DFT results

LiHoCdP2 (P-3m1, trigonal) by r²SCAN (remark: 4f moments left out) => net magnetization 0.0 Bohr magnetons per atom
Co3F10 (P1, triclinic) by r2SCAN+U (remark: the magnetic order is undecided) => net magnetization 0.1 Bohr magnetons per atom
La3B2 (Pm, monoclinic) by r²SCAN => net magnetization 0.1 Bohr magnetons per atom
WNF (Cm, monoclinic) by r²SCAN => net magnetization 0.0 Bohr magnetons per atom
Ta4Cr5B8 (I4/m, tetragonal) by r²SCAN (remark: the magnetic order is undecided) => net magnetization 0.0 Bohr magnetons per atom
Y2TiAl (P3, trigonal) by r²SCAN (remark: the magnetic order is undecided) => net magnetization 0.2 Bohr magnetons per atom
Mg5B4 (R-3m, rhombohedral) by r²SCAN => net magnetization 0.0 Bohr magnetons per atom
CaAl4As4S (Pmm2) by r²SCAN => net magnetization 0.0 Bohr magnetons per atom
Mg7Mn5V4O16 (P-4m2) by r²SCAN => net magnetization 0.0 Bohr magnetons per atom
ZrRh4Ir (P4/mmm, tetragonal) by r²SCAN => net magnetization 0.0 Bohr magnetons per atom
La2MgSnTe6 (P21/c, monoclinic) by r2SCAN+rVV10 => net magnetization 0.0 Bohr magnetons per atom
LaAl3Te6 (I422, tetragonal) by r2SCAN+rVV10 => net magnetization 0.0 Bohr magnetons per atom
La2MgPtSe5 (Pmc21) by r2SCAN+rVV10 => net magnetization 0.0 Bohr magnetons per atom
Na12Mg2W3O17 (P-1, triclinic) by r2SCAN+rVV10 => net magnetization 0.0 Bohr magnetons per atom
AlTi2N3 (Immm) by r²SCAN => net magnetization 0.0 Bohr magnetons per atom
MnFeAl (I4mm) by r²SCAN => net magnetization 1.9 Bohr magnetons per atom